Simulation summary

crystal  symmetry  case  measured  theory  remark  result
Hf4PtZn  C2/m  -  -  SevenNet-0 (machine-learned potential)  without LO-TO splitting  highest optical phonon frequency at Γ 142 1/cm
TaSnS4  P2/m  -  -  optB86b-vdW  doubtful: it includes the strain energy of another functional's geometry  ΔE_f -0.83 eV/atom
GaAl4P5  Imm2  -  -  DFT (PBEsol)  -  unit cell dimension a 3.867 Å; b lattice parameter 19.32 Å; length of lattice vector c 5.461 Å; density 2.707 g/cm3; nearest-neighbor distance averaged over all atoms 2.365 Å; distance from gallium to the closest atom in its first coordination shell 2.361 Å
zinc-blende GaP  F-43m  -  hole mass = 0.6 m_e (cubic)  SCAN  -  directionally averaged hole effective mass (harmonic mean) 0.217 m₀
FeCo3  Pmm2  +1% biaxial strain parallel to (001), zero out-of-plane strain  -  DFT (PBEsol)  -  magnetic moment per atom 1.78 μB per atom
Mo6SbS8  R-3  +3% (0001) biaxial strain  -  r2SCAN meta-GGA  -  unit cell dimension a 9.528 Å; length of lattice vector c 11.08 Å; density 5.457 g/cm3; nearest-neighbor distance averaged over all atoms 2.432 Å; distance from sulfur to the closest atom in its first coordination shell 2.398 Å; maximum distance from S to its first-shell neighbors 2.609 Å
CdMnSSe  Cm  -  -  SevenNet-l3i5 (machine-learned potential)  doubtful  cell volume per atom 26.1 Å3/atom
CoCu3  R-3m  -  -  DFT (PBE)  -  DOS within ~0.2 eV of E_F 0.677 states/eV per atom; ⟨v_F⟩ 4.318 10⁵ m/s; spin polarisation of the electronic states near the Fermi level -52.61 %; maximum spin magnetic moment on a single atom 1.723 Bohr magnetons
Pb7SSe3Te3  Cm  -  -  DFT-LDA  -  ΔE_f -0.44 eV/atom
BaK2S2  P-3m1  -  -  r2SCAN meta-GGA  -  G_VRH 13.90 GPa; Hill-averaged Young's modulus 35.89 GPa; second-order elastic constant C11 48.74 GPa; second-order elastic constant C12 20.41 GPa; second-order elastic constant C13 20.95 GPa
Cd2SSe  R-3m  -  -  DFT (PBEsol)  doubtful  DOS within ~0.2 eV of E_F 0.133 states/eV per atom
AgReO4  I41/a  -  -  DFT (PBEsol)  -  average electron effective mass 0.88 m₀
Ni2Cu5  C2/m  +1.2% biaxial strain in the (001) plane  -  EAM (force field)  -  cell volume per atom 11.7 Å3/atom
Pt3Se4Te2  P-3m1  -  -  DFT-LDA  doubtful: it includes the strain energy of another functional's geometry  ΔE_f -0.36 eV/atom
BaSrFeBiO6  F-43m  at a pressure of 4 GPa  -  optB86b-vdW  not the ground state; doubtful  DOS within ~0.2 eV of E_F 0.214 states/eV per atom; spin polarisation of the electronic states near the Fermi level -81.26 %
Zr3Mo3GaSn  R3  -  -  DFT (PBEsol)  -  unit cell dimension a 7.430 Å; length of lattice vector c 8.985 Å; density 8.698 g/cm3; nearest-neighbor distance averaged over all atoms 2.644 Å; distance from tin to the closest atom in its first coordination shell 2.885 Å; maximum distance from Sn to its first-shell neighbors 3.002 Å
wurtzite cadmium monoxide  P6_3mc  -  CdO (Fm-3m): bulk modulus = 140 GPa  r2SCAN meta-GGA  -  bulk modulus 101 GPa
MnPtS2  C2/m  -  -  PET-OMat-S (machine-learned potential)  -  bulk modulus 76 GPa
Al6AsP2Sb3  Cm  +0.8% uniaxial strain along [001]  -  PBE+D3(BJ)  -  calculated E_g^dir 0.341 eV
TiCr3O6  R3  +4.5% shear, axes [1-100] and [0001]  -  DFT (PBE)  -  nearest-neighbor distance averaged over all atoms 1.965 Å; distance from oxygen to the closest atom in its first coordination shell 1.952 Å; maximum distance from O to its first-shell neighbors 2.131 Å
Zn2GaAl3O8  Cm  -  -  PBEsol+D3(BJ)  -  average electron effective mass 0.29 m₀
Fe6CoNi  Amm2  -  -  PET-OMat-S (machine-learned potential)  -  wavenumber of the lowest-lying optical phonon at the Brillouin zone centre (negative if imaginary) 135.5 1/cm
CrMn5GaGe  Amm2  +3.6% shear, axes [001] and [010]  -  DFT (PBEsol)  doubtful  DOS within ~0.2 eV of E_F 1.007 states/eV per atom; spin polarisation of the electronic states near the Fermi level 25.83 %; maximum spin magnetic moment on a single atom 1.590 Bohr magnetons; E(ε) − E(0) 3.320 meV atom⁻¹; σ_shear 2.579 GPa
phosphorus(III) iodide  -  ultrathin sheet  -  DFT (PBE)  -  wavenumber of the lowest-lying optical phonon at the Brillouin zone centre (negative if imaginary) -80.21 1/cm